| compound | case | theory | remark | result |
|---|---|---|---|---|
| short-circuited TiN(111)/Hf0.5Zr0.5O2(001)/TiN(111) capacitor with a polar Pca2_1 film and Ti-terminated electrodes | 8 cation planes thick, ordered alloy, rock-salt TiN strained to fit the film, abrupt single-domain model, polarization counted from cubic fluorite, with Hf in place of all the outermost cations at its top interface, polarized toward the top interface | r2SCAN+rVV10 | not checked against measurements | out-of-plane electric field in the film (negative if it opposes the polarization) 0.5 MV/cm |
| (001)-oriented polar orthorhombic HfO2 (space group Pca2_1) between short-circuited (110)-oriented tungsten electrodes | 8 cation planes thick, bcc W strained to fit the film, abrupt single-domain model, polarization counted from cubic fluorite, with 1/2 O removed and 1/2 N added for each outermost cation at its top interface, polarized away from the top interface | r2SCAN+rVV10 | not checked against measurements | out-of-plane electric field in the film (negative if it opposes the polarization) 3.2 MV/cm |
| short-circuited NbN(111)/HfO2(001)/NbN(111) capacitor with a polar Pca2_1 film and Nb-terminated electrodes | 8 cation monolayers, rocksalt NbN epitaxially strained to the ferroelectric, atomically sharp interfaces, monodomain, P referenced to the Fm-3m fluorite phase | PBEsol on r2SCAN+rVV10 geometries | not checked against measurements | out-of-plane electric field in the film (negative if it opposes the polarization) 4.6 MV/cm |
| a shorted capacitor of wurtzite AlN (0001) between Ru(0001) electrodes | 8 cation planes thick, hcp Ru strained to fit the film, abrupt single-domain model, with 1/3 H added for each outermost cation at its top interface, polarized away from the top interface | RPBE on r2SCAN+rVV10 geometries | not checked against measurements; sensitive to the k-mesh | out-of-plane electric field in the film (negative if it opposes the polarization) 0.8 MV/cm |
| wurtzite Ga0.67Sc0.33N(0001) film sandwiched between two W(110) electrodes under short-circuit boundary conditions | N = 8 cation planes, ordered supercell with zigzag chains of the less abundant cation, bcc W adapted to the film's in-plane lattice, single domain | LDA on r2SCAN+rVV10 geometries | not checked against measurements; an interface reacted | out-of-plane electric field in the film (negative if it opposes the polarization) 3.4 MV/cm |
| wurtzite Al0.67Sc0.33N(0001) film sandwiched between two Pt(111) electrodes under short-circuit boundary conditions | 8 cation planes, ordered alloy, rarer cation in zigzag chains, fcc Pt strained to fit, abrupt single-domain slab, top electrode terminated by an Nb plane in place of its first Pt plane, P pointing away from the top interface | r2SCAN+rVV10 | not checked against measurements; an electrode reconstructed | out-of-plane electric field in the film (negative if it opposes the polarization) 8.3 MV/cm |
| (111)-oriented polar orthorhombic Hf0.5Zr0.5O2 (space group Pca2_1) between short-circuited (0001)-oriented ruthenium electrodes | 6 cation planes, ordered alloy, hcp Ru strained to fit the film, single-domain abrupt model, P vs cubic fluorite, top-interface electrode layer of Ta instead of Ru, P↓ away from the top | TASK on r2SCAN+rVV10 geometries | not checked against measurements; an electrode reconstructed | out-of-plane electric field in the film (negative if it opposes the polarization) 5.6 MV/cm |
| (001)-oriented polar orthorhombic Hf0.5Zr0.5O2 (space group Pca2_1) between short-circuited (110)-oriented tungsten electrodes | 8 cation planes thick, ordered alloy, bcc W strained to fit the film, abrupt single-domain model, polarization counted from cubic fluorite, with Sr in place of all the outermost cations and 1 O removed for each outermost cation at its top interface, polarized toward the top interface | LDA on r2SCAN+rVV10 geometries | not checked against measurements; the film became distorted at an interface | out-of-plane electric field in the film (negative if it opposes the polarization) 3.5 MV/cm |
| a shorted capacitor of polar (Pca21) Hf0.5Zr0.5O2 (001) between Mo(110) electrodes | 8 cation planes thick, ordered alloy, bcc Mo strained to fit the film, abrupt single-domain model, polarization counted from cubic fluorite, with 1 O removed for each outermost cation at its top interface, polarized away from the top interface | r2SCAN+rVV10 | not checked against measurements | out-of-plane electric field in the film (negative if it opposes the polarization) 1.8 MV/cm |
| short-circuited RuO2(100)/Hf0.5Zr0.5O2(001)/RuO2(100) capacitor with a polar Pca2_1 film and O-terminated electrodes | 8 cation planes thick, ordered alloy, rutile RuO2 strained to fit the film, abrupt single-domain model, polarization counted from cubic fluorite, with 1/2 H added for each outermost cation at its top interface, polarized toward the top interface | PBEsol on r2SCAN+rVV10 geometries | not checked against measurements; an electrode reconstructed; sensitive to spin | out-of-plane electric field in the film (negative if it opposes the polarization) -6.9 MV/cm |
| a shorted capacitor of polar (Pca21) ZrO2 (001) between Mo(110) electrodes | 8 cation planes thick, bcc Mo strained to fit the film, abrupt single-domain model, polarization counted from cubic fluorite, with 1/2 O removed and 1/2 F added for each outermost cation at its top interface, polarized away from the top interface | RPBE on r2SCAN+rVV10 geometries | not checked against measurements | out-of-plane electric field in the film (negative if it opposes the polarization) 0.2 MV/cm |
| a shorted capacitor of polar (Pca21) Hf0.5Zr0.5O2 (111) between Rh(111) electrodes | 6 cation planes thick, ordered alloy, fcc Rh strained to fit the film, abrupt single-domain model, polarization counted from cubic fluorite, with 1 O removed for each outermost cation at its top interface, polarized toward the top interface | r2SCAN+rVV10 | not checked against measurements | out-of-plane electric field in the film (negative if it opposes the polarization) -3.7 MV/cm |
| a shorted capacitor of polar (Pca21) Hf0.5Zr0.5O2 (001) on Ti-ended TiN(111) and under Pd(111) | 8 cation planes thick, ordered alloy, rock-salt TiN and fcc Pd strained to fit the film, abrupt single-domain model, polarization counted from cubic fluorite, polarized toward the top interface | r2SCAN+rVV10 | not checked against measurements; the top electrode is strained by up to 5.4% | out-of-plane electric field in the film (negative if it opposes the polarization) 12.6 MV/cm |
| shorted metal-insulator-metal capacitor with WSi2(110) electrodes and a wurtzite Al0.86Sc0.14N(0001) dielectric | 8 cation planes thick, ordered alloy with zigzag chains of the rarer cation, tetragonal WSi2 strained to fit the film, abrupt single-domain model | TASK on r2SCAN+rVV10 geometries | not checked against measurements; the electrode is strained by up to 7.7%; an electrode reconstructed | out-of-plane electric field in the film (negative if it opposes the polarization) 2.5 MV/cm |
| wurtzite Al0.67Sc0.33N(0001) film sandwiched between two Mo(110) electrodes under short-circuit boundary conditions | 8 cation planes thick, ordered alloy with zigzag chains of the rarer cation, bcc Mo strained to fit the film, abrupt single-domain model, with 1/3 H added for each outermost cation at its top interface, polarized away from the top interface | r2SCAN+rVV10 | not checked against measurements | out-of-plane electric field in the film (negative if it opposes the polarization) 1.8 MV/cm |
| polar tetragonal (P4mm) BaTiO3(001) slab between the (001) faces of two short-circuited gold electrodes | 17 cation planes thick, BaO-terminated, fcc Au electrodes strained to the film, abrupt single-domain model | self-consistent HSE06 on r2SCAN+rVV10 geometries | not checked against measurements; a hybrid is unreliable in the metal | out-of-plane electric field in the film (negative if it opposes the polarization) -2.1 MV/cm |
| (0001)-oriented wurtzite AlN between short-circuited titanium-terminated TiN(111) electrodes | 8 cation planes thick, rock-salt TiN strained to fit the film, abrupt single-domain model, with 1 N added for each outermost cation at its top interface, polarized away from the top interface | RPBE on r2SCAN+rVV10 geometries | not checked against measurements; an electrode reconstructed | out-of-plane electric field in the film (negative if it opposes the polarization) -6.4 MV/cm |
| short-circuited bottom SrRuO3(001) (SrO-terminated) / tetragonal P4mm BaTiO3(001) / top Ag(001) capacitor | 17 cation planes with TiO2 terminal layers, cubic perovskite SrRuO3 plus fcc Ag taking the film's in-plane lattice constant, abrupt single-domain, final polarization downward from spontaneous switching of the opposite starting polarity | RPBE on r2SCAN+rVV10 geometries | not checked against measurements; sensitive to spin; carriers spilled into the film in r2SCAN+rVV10, so barriers and fields reflect a pinned band edge, not the interface | out-of-plane electric field in the film (negative if it opposes the polarization) 0.2 MV/cm |
| polar tetragonal (P4mm) PbTiO3(001) slab between the (001) faces of two short-circuited aluminum electrodes | TiO2-terminated bottom, PbO-terminated top, 16 cation monolayers, fcc Al electrodes strained to match the film, abrupt single-domain supercell, polarization pointing toward the bottom electrode | PBEsol on r2SCAN+rVV10 geometries | not checked against measurements; an electrode reconstructed; sensitive to the k-mesh; carriers spilled into the film in r2SCAN+rVV10, so barriers and fields reflect a pinned band edge, not the interface | out-of-plane electric field in the film (negative if it opposes the polarization) -2.4 MV/cm |
| a shorted capacitor of polar (Pca21) Hf0.5Zr0.5O2 (001) between Si-ended CoSi2(001) electrodes | 12 cation planes thick, ordered alloy, fluorite-type CoSi2 strained to fit the film, abrupt single-domain model, polarization counted from cubic fluorite | RPBE on r2SCAN+rVV10 geometries | not checked against measurements; the electrode is strained by up to 5.1% | out-of-plane electric field in the film (negative if it opposes the polarization) 0.1 MV/cm |
| TiN(001)/P4mm-PbZr0.5Ti0.5O3(001)/TiN(001) capacitor under short-circuit boundary conditions | 16 cation planes thick, ending in (Zr,Ti)O2 below and PbO above, ordered alloy, rock-salt TiN strained to fit the film, abrupt single-domain model, polarized toward the top interface | r2SCAN+rVV10 | not checked against measurements; the electrode is strained by up to 5.5%; sensitive to spin | out-of-plane electric field in the film (negative if it opposes the polarization) 0.2 MV/cm |
| a shorted capacitor of wurtzite Al0.86B0.14N (0001) between Ta(111) electrodes | 8 cation planes thick, ordered alloy with zigzag chains of the rarer cation, bcc Ta strained to fit the film, single domain | r2SCAN+rVV10 | not checked against measurements; an electrode reconstructed; an interface reacted | out-of-plane electric field in the film (negative if it opposes the polarization) -2.2 MV/cm |
| a shorted capacitor of polar (Pca21) Hf0.5Zr0.5O2 (001) between Ti-ended TiC(111) electrodes | 8 cation planes thick, ordered alloy, rock-salt TiC strained to fit the film, abrupt single-domain model, polarization counted from cubic fluorite | RPBE on r2SCAN+rVV10 geometries | not checked against measurements; the film became distorted at an interface | out-of-plane electric field in the film (negative if it opposes the polarization) -2.5 MV/cm |
| a shorted capacitor of tetragonal (P42/nmc) Hf0.5Zr0.5O2 (100) between Ta-ended TaN(111) electrodes | 8 cation planes thick, ordered alloy, clamped to the polar phase's lattice, pseudocubic indices, fourfold axis in the plane along the polar phase's long axis, rock-salt TaN strained to fit the film, abrupt single-domain model | LDA on r2SCAN+rVV10 geometries | not checked against measurements; some inner layers became distorted; an electrode reconstructed; rough, as the potential in the film isn't linear | out-of-plane electric field in the film (magnitude) 0.3 MV/cm |
| a shorted capacitor of monoclinic (P21/c) Hf0.5Zr0.5O2 (001) between Ni(001) electrodes | 8 cation planes thick, ordered alloy, clamped to the polar phase's lattice, twofold axis a along the polar phase's long axis, fcc Ni strained to fit the film, abrupt single-domain model | PBEsol on r2SCAN+rVV10 geometries | not checked against measurements | out-of-plane electric field in the film (magnitude) 0.0 MV/cm |
| short-circuited IrO2(100)/Hf0.5Zr0.5O2(001)/IrO2(100) capacitor with a polar Pca2_1 film and O-terminated electrodes | 8 cation planes thick, ordered alloy, rutile IrO2 strained to fit the film, abrupt single-domain model, polarization counted from cubic fluorite, with 1/2 O removed and 1/2 F added for each outermost cation at its top interface, polarized away from the top interface | PBEsol on r2SCAN+rVV10 geometries | not checked against measurements | out-of-plane electric field in the film (negative if it opposes the polarization) -6.3 MV/cm |
| a shorted capacitor of wurtzite Al0.86Sc0.14N (0001) between N-ended TaN(111) electrodes | 8 cation planes thick, ordered alloy with zigzag chains of the rarer cation, rock-salt TaN strained to fit the film, abrupt single-domain model | TASK on r2SCAN+rVV10 geometries | not checked against measurements; an electrode reconstructed | out-of-plane electric field in the film (negative if it opposes the polarization) 0.0 MV/cm |
| (0001)-oriented wurtzite Al0.86Sc0.14N between short-circuited vanadium-terminated VN(111) electrodes | monodomain ordered-alloy ferroelectric (zigzag minority-cation chains) 8 cation layers thick, B1 VN constrained to its in-plane lattice, abrupt interfaces | LDA on r2SCAN+rVV10 geometries | not checked against measurements | out-of-plane electric field in the film (negative if it opposes the polarization) 4.7 MV/cm |
| polar orthorhombic Hf0.5Zr0.5O2(111) thin film (space group Pca2_1) with platinum (111) top and bottom electrodes shorted together | 6 cation planes thick, ordered alloy, fcc Pt strained to fit the film, abrupt single-domain model, polarization counted from cubic fluorite, with Al in place of all the outermost cations and 1/2 O removed for each outermost cation at its top interface, polarized away from the top interface | LDA on r2SCAN+rVV10 geometries | not checked against measurements; an electrode reconstructed | out-of-plane electric field in the film (negative if it opposes the polarization) -0.5 MV/cm |
| shorted HfO2-based FeCAP (Pca21 phase, (001) orientation) with MoSi2(001) electrodes terminated by silicon | 8 cation planes thick, tetragonal MoSi2 strained to fit the film, abrupt single-domain model, polarization counted from cubic fluorite | TASK on r2SCAN+rVV10 geometries | not checked against measurements | out-of-plane electric field in the film (negative if it opposes the polarization) 6.0 MV/cm |
| a shorted capacitor of polar (Pca21) HfO2 (001) between CoAl(110) electrodes | 8 cation planes thick, CsCl-type CoAl strained to fit the film, abrupt single-domain model, polarization counted from cubic fluorite | PBEsol on r2SCAN+rVV10 geometries | not checked against measurements; the electrode is strained by up to 7.3% | out-of-plane electric field in the film (negative if it opposes the polarization) 6.6 MV/cm |
| (001)-oriented polar orthorhombic Hf0.5Zr0.5O2 (space group Pca2_1) between short-circuited (0001)-oriented titanium electrodes | tFE = 8 cation layers, ordered cations, hcp-Ti strained to the FE lattice, abrupt monodomain model, P vs. cubic fluorite | PBEsol on r2SCAN+rVV10 geometries | not checked against measurements; the film became distorted at an interface | out-of-plane electric field in the film (negative if it opposes the polarization) -2.7 MV/cm |